Simulation summary

* Ti4Ga3 (No. 191): SevenNet-0 (machine-learned potential) formation energy -0.4 eV per atom
* Zr2CSb (No. 166): DFT (LDA) formation energy -0.8 eV per atom
* ScGaSe2O6F2 (No. 6): DFT-r2SCAN formation energy -2.0 eV per atom
* V2CP2 (C2/m): vdW-DF-cx formation energy -0.6 eV per atom
* VRuCo2 (No. 123): RPA@r²SCAN formation energy -0.1 eV per atom
* BaAs2P (C2/m): DFT (LDA) formation energy -0.7 eV per atom
* BeHg3Te3S (No. 160): DFT-r2SCAN formation energy -0.3 eV per atom
* TaNi5 (Cmmm): AM05 (remark: doubtful: it includes the strain energy of another functional's geometry) formation energy -0.3 eV per atom
* AlScZr2 (No. 25): DFT (LDA) formation energy -0.2 eV per atom
* lead metasilicate (No. 221): DFT-HSE06 formation energy -1.8 eV per atom; vs expt.: PbSiO3 (phase not stated): formation enthalpy -1147.7 kJ/mol (298 K)
* CsNa2TlCl4 (No. 10): DFT-PBEsol formation energy -1.6 eV per atom
* RbSrBiBr6 (No. 149): DFT-PBEsol formation energy -1.6 eV per atom
* BaLa2TiO6 (No. 12): DFT-PBEsol formation energy -3.2 eV per atom
* ZrV2N (No. 129): DFT-HSE06 formation energy -1.0 eV per atom
* RbKTl2Br2Cl2 (No. 10): PET-MAD-S 1.6 (machine-learned potential) formation energy -1.6 eV per atom
* In3As2S (No. 164): DFT-r2SCAN formation energy -0.3 eV per atom